Computed values

Pb3Sb3O11 in Pn-3 | r2SCAN | mass per unit volume 8.43 g/cc | decomposition energy ΔE_d (compound minus competing phases) 62 meV per atom | E_coh per atom 4.20 eV per atom
AlCrSbO6 in P4_2nm | r2SCAN+U | mass per unit volume 5.50 g/cc | decomposition energy ΔE_d (compound minus competing phases) 21 meV per atom